Calculated properties

Crystal  Space group  Case  Theory  Formation enthalpy [eV atom⁻¹]  observed
TcTaO4Cl4  Cmm2  NM calculation  vdW-DF3-opt2  -1.60  -
Nb3TeI7  P3m1  -  HSE06+D3  -0.64  -
VRb3F5  P4/mmm  -  r2SCAN+U  -3.00  -
GaInCa  P63/mmc  NM calculation  r2SCAN meta-GGA  -0.49  -
NbLaRa2O6  C2/m  -  r2SCANh  -3.25  -
pyrite-type manganese ditelluride  Pa-3  -  r2SCAN+rVV10  -0.41  formation enthalpy = -30 kcal/mol (298 K)
Mn2YKO6  P4/mmm  -  r2SCAN meta-GGA  -2.46  -
KSO3F·H2O  Cc  -  r2SCAN+rVV10  -1.68  -